- Mg2ScSbO6 (R3): SevenNet-0 (machine-learned potential) compression modulus 155 GPa
- Cu7Pd3 (No. 12): MEAM (force field) (remark: without LO-TO splitting) ω_max(Γ) 213 cm-1
- gamma-O2Te, -1% uniaxial strain along [001]: PET-MAD-S 1.6 (machine-learned potential) E_strained − E_unstrained 0.229 meV per atom, σ_uniaxial (tensile > 0) -0.469 GPa
- C5H9Br4Hg2NO2 (P1), on the lattice of C5H9Cl4Hg2NO2: GAM electron effective mass m* 0.72 m0
- InLi2Ni (No. 216), on the lattice of Li2PtIn: GGA-PBEsol net magnetic moment μ 0.00 μB per atom
- AsAuCa (No. 187): LDA Debye temperature from elastic constants 237.4 K
- In2O3 (Pbcn), +1.2% shear strain between [001] and [010]: LDA E_strained − E_unstrained 0.321 meV per atom, σ_shear 0.701 GPa
- Al4LaOs (No. 51), -1.2% biaxial strain in the (010) plane: GGA-PBEsol DOS near EF (about ±0.4 eV) 0.408 states/eV per atom, average in-plane stress (tensile positive) -2.164 GPa
- Hg3MnSe4 (No. 215): HSE net magnetic moment μ 0.62 μB per atom
- CoCu3Ti4 (No. 107), +1.6% biaxial strain in the (001) plane: EAM (force field) atomic volume 14.8 Å³/atom
- CF2In2 (No. 164): r²SCAN atomic volume 13.1 Å³/atom
- CuO6Sn3Zn2 (No. 35): r²SCAN+D3(BJ) (remark: doubtful: the gap is so narrow that the bands may be inverted) electron effective mass m* 1.31 m0
- Cl3CsTa (No. 194): TASK calculated bandgap energy 0.00 eV
- Cd3STe2 (No. 44), -2% biaxial strain in the (001) plane: HSE calculated bandgap energy 1.09 eV
- Ca2SeTe (No. 123): PET-MAD-S 1.6 (machine-learned potential) atomic volume 27.1 Å³/atom
- HP1-S2Si (No. 14): rev-vdW-DF2 calculated minimum vertical band gap 3.061 eV
- HfNV2 (No. 129): HSE (remark: without LO-TO splitting) ω_max(Γ) 534 cm-1
- Ag2MgPd5 (No. 139): r²SCAN atomic volume 15.6 Å³/atom
- GeIrTa (No. 111): r²SCAN DOS near EF (about ±0.4 eV) 0.166 states/eV per atom, E − E(F-43m ordering) 249.8 meV per atom
- F6LiNRb2 (No. 225): r²SCAN+rVV10 calculated bandgap energy 3.05 eV
- Sr2MgSe3 (P-3m1): GGA-PBEsol lowest ω_opt(Γ) (< 0 if imaginary) 76.88 cm-1, ε∞ (isotropic average) 5.948, direction-averaged n(0) 2.439, birefringence Δn (ne − no) 0.013
- Co7Pt (No. 225): GGA-PBEsol net magnetic moment μ 1.49 μB per atom
- NbS8Ta2Ti (No. 10): HSE06+D3(BJ) formation energy from the elements -1.33 eV atom⁻¹
- CsO5RbSb2 (No. 1), on the lattice of CsRbBi2O5: DD-r²SCANH calculated minimum vertical band gap 5.688 eV